Computed values

DFT-PBEsol run on Zn₃CdO₄ [No. 8], on the lattice of MgZn3O4 finished: avg. NN distance r_NN = 1.946 Å, average Cd-site bond length (4 nearest neighbors) = 2.111 Å
DFT-HSE06 run on InCu₂ScO₄ [No. 12] finished: calculated direct band gap = 2.711 eV
DFT (LDA) run on V₂Se₃S, 2D slab (remark: doubtful) finished: E_vac − E_F = 5.16 eV
PET-OMat-S (machine-learned potential) run on InScYN₃ [No. 44] finished: mean atomic volume = 13.1 Å^3/atom
DFT-PBE run on Ba2AgSb [Fm-3m], +1% biaxial strain in the (110) plane finished: min. optical phonon freq. at Γ (imag. as negative) = 51.06 cm⁻¹
DFT (LDA) run on BiVSe4 [Cm], at 1 GPa finished: net magnetization = 0.00 μ_B/atom
PET-MAD-S 1.6 (machine-learned potential) run on MoTa₅N₆ [No. 187] finished: mean atomic volume = 10.6 Å^3/atom
HSE06@PBE run on NbTaY₂O₈ [No. 5], +2% biaxial strain in the (001) plane finished: calculated direct band gap = 5.967 eV